Computed values

BiMgO(AsO4) (space group P-1), holes / r²SCAN + spin-orbit coupling / 600 K Seebeck coefficient when doped to 1e+18 carriers per cubic centimeter 724 μV/K / 600 K Seebeck coefficient when doped to 1e+19 carriers per cubic centimeter 526 μV/K / 600 K Seebeck coefficient when doped to 1e+20 carriers per cubic centimeter 329 μV/K / 600 K Seebeck coefficient when doped to 1e+21 carriers per cubic centimeter 140 μV/K
triclinic Ba6Nb2O11 (space group P1) / r²SCAN / high-frequency dielectric constant 4.04 / ε0 − ε∞ 18.4 / n 2.01 / optical anisotropy Δn 0.025 / normal-incidence reflectance below the band gap 0.112 / electronic part of the polarisability (αel) 40.3 Å³ per formula unit
orthorhombic BaCaMgSbP (space group Cmc21), n-type carriers / r²SCAN + spin-orbit coupling (remark: The undoped crystal's own electrons and holes change the coefficient by 10 μV/K or more up to 10¹⁸ per cm³ at 900 K, and the second set's often at heavier doping and lower temperature too. Those values hang on the gap, and on giving electrons and holes the same relaxation time. r2SCAN usually makes a gap too narrow. HSE06 gives these bands a gap of 1.19 eV) / 300 K Seebeck coefficient when doped to 1e+18 carriers per cubic centimeter -405 μV/K / 300 K Seebeck coefficient when doped to 1e+19 carriers per cubic centimeter -214 μV/K / 300 K Seebeck coefficient when doped to 1e+20 carriers per cubic centimeter -71 μV/K / 300 K Seebeck coefficient when doped to 1e+21 carriers per cubic centimeter -19 μV/K
MgPd2PtO6 (space group Cmmm), holes / r²SCAN + spin-orbit coupling (remark: The undoped crystal's own electrons and holes change the coefficient by 10 μV/K or more up to 10²⁰ per cm³ at 300 K, up to 10²⁰ at 600 K and up to 10²¹ at 900 K, and the second set's often at heavier doping and lower temperature too. Those values hang on the gap, and on giving electrons and holes the same relaxation time. r2SCAN usually makes a gap too narrow. HSE06 gives these bands a gap of 0.32 eV) / 900 K Seebeck coefficient when doped to 1e+18 carriers per cubic centimeter 82 μV/K / 900 K Seebeck coefficient when doped to 1e+19 carriers per cubic centimeter 83 μV/K / 900 K Seebeck coefficient when doped to 1e+20 carriers per cubic centimeter 90 μV/K / 900 K Seebeck coefficient when doped to 1e+21 carriers per cubic centimeter 101 μV/K
orthorhombic ScOBr (space group Pmmn) / r²SCAN and r²SCAN+rVV10 / highest longitudinal-optic (LO) polar mode frequency 640 cm-1
monoclinic La2ZnPtO6 (space group P21/c), at 300 K / r²SCAN / median heat-carrier MFP 34 nm / median vg (heat carriers) 2.5 km s⁻¹ / median lifetime of heat-carrying phonons 13 ps
orthorhombic SnSO4 (space group Pnma), hole transport / HSE06 + spin-orbit coupling / 600 K Seebeck coefficient when doped to 1e+18 carriers per cubic centimeter 721 μV/K / 600 K Seebeck coefficient when doped to 1e+19 carriers per cubic centimeter 523 μV/K / 600 K Seebeck coefficient when doped to 1e+20 carriers per cubic centimeter 326 μV/K / 600 K Seebeck coefficient when doped to 1e+21 carriers per cubic centimeter 142 μV/K
monoclinic Ga2AlAsTe3 (space group Cm), at 600 K / r²SCAN+rVV10 / median group velocity of heat-carrying phonons along the direction of lowest thermal conductivity 1.1 km s⁻¹ / median lifetime of phonons carrying heat along the worst-conducting direction 15 ps
orthorhombic BaVOF4 (space group Fdd2) / r²SCAN+U / phonon free energy at 50 K 53 meV/atom / phonon free energy at 100 K 50 meV/atom / phonon free energy at 200 K 36 meV/atom / phonon free energy at 298 K 13 meV/atom / phonon free energy at 600 K -95 meV/atom / phonon free energy at 1000 K -296 meV/atom
orthorhombic InCrSe3 (space group Pnma) / r²SCAN+rVV10 and PBEsol+U / highest longitudinal-optic (LO) polar mode frequency 280 cm-1
triclinic Na4TiO4 (space group P-1), at 600 K / r²SCAN / median heat-carrier MFP 8.9 nm / median vg (heat carriers) 3.2 km s⁻¹ / median lifetime of heat-carrying phonons 2.5 ps
tetragonal Sr4Bi2O (space group I4/mmm), hole transport / r²SCAN + spin-orbit coupling (remark: The undoped crystal's own electrons and holes change the coefficient by 10 μV/K or more up to 10¹⁸ per cm³ at 900 K, and the second set's often at heavier doping and lower temperature too. Those values hang on the gap, and on giving electrons and holes the same relaxation time. r2SCAN usually makes a gap too narrow. HSE06 gives these bands a gap of 0.86 eV) / 600 K Seebeck coefficient when doped to 1e+18 carriers per cubic centimeter 507 μV/K / 600 K Seebeck coefficient when doped to 1e+19 carriers per cubic centimeter 314 μV/K / 600 K Seebeck coefficient when doped to 1e+20 carriers per cubic centimeter 143 μV/K / 600 K Seebeck coefficient when doped to 1e+21 carriers per cubic centimeter 31 μV/K